At the ωB97M-V//ωB97X-D3(BJ) level, the bimolecular gas-phase exchange AlF3 + Al(CH3)2Cl → AlClF2 + Al(CH3)2F (remark: not checked against measurements) shows an enthalpy of reaction at 298 K of -0.8 kJ/mol, a molar Gibbs energy change on reaction at 100 °C and a pressure of 1 bar of -5.5 kJ/mol, a molar Gibbs energy change on reaction at 200 °C and a pressure of 1 bar of -6.8 kJ/mol, a molar Gibbs energy change on reaction at 300 °C and a pressure of 1 bar of -8.1 kJ/mol and a molar Gibbs energy change on reaction at 400 °C and a pressure of 1 bar of -9.4 kJ/mol.
According to CCSD(T)//ωB97X-D3(BJ), the gas-phase reaction HF + cyclo[OSiH2OSiH2] → HOSiH2OSiH2F (second reactant: a molecular model of a siloxane ring of two Si; surface modeled: silica) (remark: not checked against measurements) has an enthalpy of reaction at 298 K of -166.8 kJ/mol.
At the PBE0-D3(BJ) level, the gas-phase reaction Si(iBu)4 → SiH(iBu)3 + Me2C=CH2 (remark: not checked against measurements) shows a reaction enthalpy at 298 K of 115.8 kJ/mol and an entropy change of the reaction at 298 K and 1 bar of 201 J/(mol K).
According to CCSD(T)//ωB97X-D3(BJ), the bimolecular gas-phase exchange Pt(CH3)2(CO)2 + BH3 → PtH(CH3)(CO)2 + BH2CH3 (remark: not checked against measurements) has an enthalpy of reaction at 298 K of -48.6 kJ/mol.
According to ωB97M-V//ωB97X-D3(BJ), the gas-phase reaction MoCl5 + Si(NH2)3 → MoCl4 + SiCl(NH2)3 (second reactant: a molecular model of a K centre, which is a threefold Si with an unpaired electron; surface modeled: silicon nitride) (remark: not checked against measurements; the pair has a much lower bound form, so the molecule may stay on the site instead) has an enthalpy of reaction at 298 K of -350.7 kJ/mol, a molar Gibbs energy change on reaction at 100 °C and a pressure of 1 bar of -345.3 kJ/mol, a molar Gibbs energy change on reaction at 200 °C and a pressure of 1 bar of -343.7 kJ/mol, a molar Gibbs energy change on reaction at 300 °C and a pressure of 1 bar of -342.0 kJ/mol and a molar Gibbs energy change on reaction at 400 °C and a pressure of 1 bar of -340.2 kJ/mol.
At the PW6B95-D3(BJ)//ωB97X-D3(BJ) level, the gas-phase reaction between Al(CH3)2Cl and SiCl2 yielding the insertion product Al(SiCl2CH3)(CH3)Cl shows an enthalpy of reaction at 298 K of -147.5 kJ/mol.
At the r²SCAN-D4//PBE0-D3(BJ) level, the gas-phase reaction Al(tBu)3 → AlH(tBu)2 + Me2C=CH2 (remark: not checked against measurements) shows a reaction enthalpy at 298 K of 79.9 kJ/mol.
According to PBE0-D3(BJ), the gas-phase reaction RuO3 → RuO2 + O (remark: not checked against measurements) has a reaction enthalpy at 298 K of 404.9 kJ/mol and a ΔrS(298 K, 1 bar) of 140 J/(mol K).
According to ωB97M-V//ωB97X-D3(BJ), the protonolysis reaction NbF5(g) + HCOOH(g) → Nb(HCOO)F4(g) + HF(g) (remark: this method missed its lab check on transition metals' reaction enthalpies) has an enthalpy of reaction at 298 K of 8.4 kJ/mol, a molar Gibbs energy change on reaction at 100 °C and a pressure of 1 bar of 17.8 kJ/mol, a molar Gibbs energy change on reaction at 200 °C and a pressure of 1 bar of 20.2 kJ/mol, a molar Gibbs energy change on reaction at 300 °C and a pressure of 1 bar of 22.3 kJ/mol and a molar Gibbs energy change on reaction at 400 °C and a pressure of 1 bar of 24.3 kJ/mol.
At the PBE0-D3(BJ) level, the gas-phase reaction Sn(OMe)2 → SnH(OMe) + HCHO (remark: not checked against measurements) shows a reaction enthalpy at 298 K of 179.7 kJ/mol and an entropy change of the reaction at 298 K and 1 bar of 146 J/(mol K).
At the PW6B95-D3(BJ)//ωB97X-D3(BJ) level, the gas-phase addition Ta((CH3)3CN)(N(CH3)2)3 + SiH4 → TaH(SiH3NC(CH3)3)(N(CH3)2)3 (remark: not checked against measurements) shows an enthalpy of reaction at 298 K of -23.4 kJ/mol.
At the ωB97M(2)//PBE0-D3(BJ) level, the gas-phase reaction OCHNCO → NCHO + CO (remark: not checked against measurements) shows a reaction enthalpy at 298 K of 354.1 kJ/mol.
At the ωB97M-V//PBE0-D3(BJ) level, the gas-phase reaction AlH2(NEt2) → AlH3 + EtN=CHMe (remark: not checked against measurements) shows a reaction enthalpy at 298 K of 167.5 kJ/mol, a ΔG_rxn at 298 K and 1 bar of 119 kJ/mol, a ΔG_rxn at 500 K and 1 bar of 85 kJ/mol and a ΔG_rxn at 700 K and 1 bar of 52 kJ/mol.
According to CCSD(T)//PBE0-D3(BJ), the gas-phase reaction AlH(CH3)Br → Al(CH3) + HBr (remark: the same calculation in ωB97M-V missed its lab check) has a reaction enthalpy at 298 K of 268.3 kJ/mol.
According to PBE0-D3(BJ), the gas-phase reaction AsH2(SH) → AsH + H2S (remark: not checked against measurements) has a reaction enthalpy at 298 K of 170.1 kJ/mol and an entropy change of the reaction at 298 K and 1 bar of 132 J/(mol K).
According to CCSD(T)//ωB97X-D3(BJ), the bimolecular gas-phase exchange TaCl5 + SiH2Cl2 → TaHCl4 + SiHCl3 (remark: not checked against measurements) has an enthalpy of reaction at 298 K of 28.0 kJ/mol.
According to r²SCAN-D4//PBE0-D3(BJ), the gas-phase reaction SiH3(NEtMe) → SiH3(NHMe) + C2H4 (remark: not checked against measurements) has a reaction enthalpy at 298 K of 81.5 kJ/mol.
At the CCSD(T)//PBE0-D3(BJ) level, the gas-phase reaction Sn(OEt)4 → Sn(OH)(OEt)3 + C2H4 (remark: not checked against measurements) shows a reaction enthalpy at 298 K of 53.4 kJ/mol.
At the PBE0-D3(BJ) level, the gas-phase reaction Ti(NEt2)4 + H2S → Ti(NEt2)3(SH) + HNEt2 (remark: not checked against measurements) shows a reaction enthalpy at 298 K of -52.9 kJ/mol and an entropy change of the reaction at 298 K and 1 bar of 39 J/(mol K).
According to r²SCAN-D4//PBE0-D3(BJ), the gas-phase reaction SiCl3OCH(CH3)2 → SiCl3OC(CH3)2 + H (remark: not checked against measurements) has a reaction enthalpy at 298 K of 375.5 kJ/mol.
At the PW6B95-D3(BJ)//ωB97X-D3(BJ) level, the protonolysis reaction Al(CH3)3(g) + HCl(g) → Al(CH3)2Cl(g) + CH4(g) shows an enthalpy of reaction at 298 K of -177.8 kJ/mol.
At the ωB97M(2)//PBE0-D3(BJ) level, the gas-phase reaction Bi(tBu)3 → BiH(tBu)2 + Me2C=CH2 (remark: not checked against measurements) shows a reaction enthalpy at 298 K of 77.3 kJ/mol.
At the r²SCAN-D4//ωB97X-D3(BJ) level, the gas-phase ligand exchange TaBr5 + Al(CH3)3 → Ta(CH3)Br4 + Al(CH3)2Br (remark: not checked against measurements) shows an enthalpy of reaction at 298 K of -39.3 kJ/mol.
At the r²SCAN-D4//PBE0-D3(BJ) level, the gas-phase reaction SiH3(NsBu2) + HF → SiH2F(NsBu2) + H2 shows a reaction enthalpy at 298 K of -151.1 kJ/mol.
At the ωB97M-V//ωB97X-D3(BJ) level, the gas-phase protolysis RuCp2 + HCOOH → Ru(HCOO)Cp + CpH (remark: this method missed its lab check on transition metals' reaction enthalpies) shows an enthalpy of reaction at 298 K of 195.1 kJ/mol, a molar Gibbs energy change on reaction at 100 °C and a pressure of 1 bar of 176.4 kJ/mol, a molar Gibbs energy change on reaction at 200 °C and a pressure of 1 bar of 171.8 kJ/mol, a molar Gibbs energy change on reaction at 300 °C and a pressure of 1 bar of 167.3 kJ/mol and a molar Gibbs energy change on reaction at 400 °C and a pressure of 1 bar of 163.0 kJ/mol.
According to ωB97M(2)//PBE0-D3(BJ), the gas-phase reaction Al(CH3CH(CH3)O)(N(CH3)2)2 → Al(CH3CH(CH3)O)(N(CH3)2) + N(CH3)2 (remark: not checked against measurements) has a reaction enthalpy at 298 K of 383.1 kJ/mol.
According to PBE0-D3(BJ), the gas-phase reaction Ti(NMe2)3(OEt) → TiH(NMe2)3 + MeCHO (remark: not checked against measurements) has a reaction enthalpy at 298 K of 229.6 kJ/mol and an entropy change of the reaction at 298 K and 1 bar of 160 J/(mol K).
According to rev-vdW-DF2//PBE0-D3(BJ), the gas-phase reaction TiCl4 → TiCl3 + Cl has a reaction enthalpy at 298 K of 417.6 kJ/mol.
At the ωB97M-V//ωB97X-D3(BJ) level, the gas-phase abstraction In(CH3)3 + OH → In(CH2)(CH3)2 + H2O shows an enthalpy of reaction at 298 K of -70.8 kJ/mol, a molar Gibbs energy change on reaction at 100 °C and a pressure of 1 bar of -75.2 kJ/mol, a molar Gibbs energy change on reaction at 200 °C and a pressure of 1 bar of -76.9 kJ/mol, a molar Gibbs energy change on reaction at 300 °C and a pressure of 1 bar of -78.6 kJ/mol and a molar Gibbs energy change on reaction at 400 °C and a pressure of 1 bar of -80.5 kJ/mol.
According to ωB97M(2)//PBE0-D3(BJ), the gas-phase reaction WBr4 + NH3 → WBr3(NH2) + HBr (remark: not checked against measurements) has a reaction enthalpy at 298 K of 51.4 kJ/mol.
At the PW6B95-D3(BJ)//ωB97X-D3(BJ) level, the gas-phase abstraction Ru(cymene)(tmm) + OH → Ru(cyclo[C(CH(CH2)(CH3))CHCHC(CH3)CHCH])(tmm) + H2O (cymene: p-cymene, tmm: trimethylenemethane) (remark: the same calculation in ωB97M-V missed its lab check on transition metals' reaction enthalpies) shows an enthalpy of reaction at 298 K of -66.4 kJ/mol.
According to PBE0-D3(BJ), the gas-phase reaction Al(hfac)Cl2 → Al(CF3)Cl2 + CF3C(O)CHCO (hfac: hexafluoroacetylacetonate) (remark: not checked against measurements) has a reaction enthalpy at 298 K of 356.9 kJ/mol and a ΔrS(298 K, 1 bar) of 241 J/(mol K).